Calculated properties

bare, unpassivated (100) TiN, Zr atom (in C9H24N3Zr; bonded to 3 N, and to N of the surface) of the adsorbed product of the step Zr(NEtMe)4 → Zr(NEtMe)3* + NEtMe*, coverage 0.86 per nm²
functional: PBEsol ΔSCF on r2SCAN+rVV10 geometries
remark: its lab check passed, but had no case like this; its calibration, in a metal, may not carry over; the product may have lower forms; less sure for a transition metal in a compound
Zr 3d5/2 core-level binding energy relative to EF (calibrated against one experimental peak): 179.97 eV

substitutional Ge on the Ti site in amorphous TiB₂, mean over sites
functional: PBEsol on r2SCAN geometries
remark: not checked against measurements; a learned potential made the glass; some hops differ from the host atom's; sites were chosen for an easy hop of the host's atom
impurity–vacancy binding energy with a neighboring V_Ti (positive values mean attraction): 0.18 eV

porous OSG (SiCOH) with CH3/Si = 2/3 (Si₂₇C₁₈O₄₅H₅₄ cell), reaction Si-O + H2S → Si-SH + H-O of one molecule with one Si-O bond, at one 1.63 Å bond picked for a low transition state, with the attacked Si bonded to 3 O and 1 C, and the leaving O to 2 Si at an angle of 144° to the bond
functional: r2SCAN on r2SCAN+rVV10 geometries
remark: the same calculation in r2SCAN+rVV10 missed its lab check on reaction energies; the glass is a bond-switching model
energy of the product minus that of the free molecule plus the empty glass: 0.48 eV

Al_Si at the coincidence-site-lattice interface between Si-terminated CoSi₂(111) and bilayer graphene, one solute atom per 1.10 nm², matched at 3:7 surface cells, rotated by 10.9°, graphene strained by 0.1% and 0.1%
functional: RPBE+D4
remark: the same calculation in r2SCAN missed its lab check; an idealized interface, with no sites tried inside the graphene
effect of solute on work of separation, per solute atom, Rice-Wang (positive = cohesion-enhancing, negative = embrittling), CoSi₂-side fracture surface carrying the solute: 0.01 eV

phosphorus-substituted Al₀.₇₅Sc₀.₂₅N in the wurtzite structure at an anion-site concentration of 4.17%, stress-free, one quasi-random Al36Sc12P2N46 cell, lowest unconstrained path found for polarization reversal in 48 formula units
functional: r2SCAN
remark: not checked against measurements
polarization switching barrier: 74.9 meV per formula unit

monoclinic hafnium oxide (P2₁/c), sulfur–vacancy defect pair (S_{O}–V_{O}), on the O site with 3 Hf neighbours at a mean 2.08 Å and the O site with 3 Hf neighbours at a mean 2.08 Å, net spin 1 μB at charge +1 and 0 μB at charge 0, in a metastable form at charge 0
functional: HISS
mass-weighted atomic displacement between the relaxed +1 and 0 charge states: 3.46 amu^½ Å
maximum atomic displacement between charge states +1 and 0: 0.16 Å

O vacancy with added H near the amorphous Hf₀.₅Zr₀.₅O₂/amorphous SiO₂ interface, 0.3 Å into the amorphous Hf0.5Zr0.5O2 from interface 1
functional: r2SCAN
remark: one site in one model; includes a wider rearrangement of the stack; its depth differs with its charge; the same calculation in HSE06 missed its lab check
defect level (+1/-1) above EV of a-Hf₀.₅Zr₀.₅O₂: 3.20 eV

bare Si(100), with buckled dimers (p(2×2)), one impact of a neutral 12 eV H atom, incident along the normal, on a line that passes 1.79 Å from Si at the top and 0.84 Å from Si 1.4 Å below the top, slab at 0 K
functional: r2SCAN molecular dynamics
remark: one trajectory, not a mean
smallest projectile–H internuclear distance during the collision: 0.77 Å
smallest projectile–Si internuclear distance during the collision: 1.07 Å
largest kinetic energy acquired by a recoiling Si atom of the target: 0.33 eV

amorphous 10:1:1 indium-gallium-zinc oxide, Zn atom (bonded to 4 O; 3.64 Å from the defect) at interstitial H (charge -1; as H on metal; nearest metals In at 1.9 Å, In at 2.0 Å, Zn at 2.5 Å, In at 3.0 Å and In at 3.6 Å)
functional: r2SCAN
remark: such values missed their lab check; a learned potential made the glass; usually not the lowest form at this charge
⁶⁷Zn quadrupolar coupling constant C_Q: 21.6 MHz
ηQ: 0.68

reaction 13/5 Ti5Si3(s) + SiH3Cl(g) → 11/5 Ti5Si4(s) + 1/2 TiCl2(s) + 3/2 TiH2(s)
functional: rev-vdW-DF2
remark: not checked against measurements
ZPE-uncorrected reaction energy (electronic energies only): -3.24 eV
free energy change of the reaction at 200 °C, 1 bar of each gas: -2.09 eV
free energy change of the reaction at 300 °C, 1 bar of each gas: -1.87 eV
free energy change of the reaction at 400 °C, 1 bar of each gas: -1.64 eV

(Ga, Lu)-codoped w-AlN with Ga on 12.5% and Lu on 12.5% of cation sites, stress-free, one quasi-random Al36Ga6Lu6N48 cell
functional: r2SCAN+rVV10
remark: the same calculation in HSE06 missed its lab check
computed band-gap energy (counting any defect levels): 3.89 eV

non-crystalline In-Zn oxide of metal composition In:Zn = 5:1, Zn atom (bonded to 4 O; 2.36 Å from the defect) at interstitial H (charge +1; as a hydroxyl; nearest metals Zn at 2.4 Å, In at 2.6 Å, In at 2.7 Å, In at 3.0 Å and In at 3.1 Å)
functional: HSE06 on r2SCAN geometries
remark: such values missed their lab check; a learned potential made the glass
⁶⁷Zn quadrupolar coupling constant C_Q: -16.1 MHz

substitutional F on the O site in amorphous In-Zn-O (In:Zn = 2:1), at an O site originally bonded to Zn at 1.96 Å, Zn at 2.04 Å, In at 2.13 Å, In at 2.20 Å
functional: r2SCAN
remark: a learned potential made the glass; not checked against measurements; one site in one model
Fermi level, counted upwards from the conduction band minimum, at which the ion takes two electrons and parts into a neutral O vacancy and a distant ion (charge +1): 0.94 eV

reaction Ni(CH2CHCH2)(Cp)* + O* → Ni(CH2CHCH2)* + cyclo[CH(O)CHCHCHCH]* on Ni(111)
functional: harmonic transition-state theory on r2SCAN+rVV10//rev-vdW-DF2
remark: the same calculation in rev-vdW-DF2 missed its lab check on barriers; its magnetic state may differ from rev-vdW-DF2's; the path may rise further; only an estimate, as no saddle converged
lg(k_rev/s⁻¹) at 300 °C, site-normalised, unit coverages: 7.0

non-crystalline Ga-Zn oxide of metal composition Ga:Zn = 1:1, Zn atom (bonded to 4 O; 2.87 Å from the defect) at interstitial H (charge -1; as H on metal; nearest metals Ga at 1.5 Å, Zn at 2.1 Å, Ga at 2.7 Å, Zn at 2.9 Å and Ga at 3.1 Å)
functional: LAK on r2SCAN geometries
remark: such values missed their lab check; a learned potential made the glass; usually not the lowest form at this charge; includes a lasting rearrangement of the glass
⁶⁷Zn quadrupolar coupling constant C_Q: 20.7 MHz

tantalum (Ta) (Im3̄m), interstitial N at the 1/2⟨111⟩ screw dislocation, Burgers vector 1/2⟨111⟩, line along ⟨111⟩, one defect per 8.5 Å of line
functional: r2SCAN on PBEsol geometries
remark: this method missed its lab check
binding energy to the dislocation (positive = attractive): 0.32 eV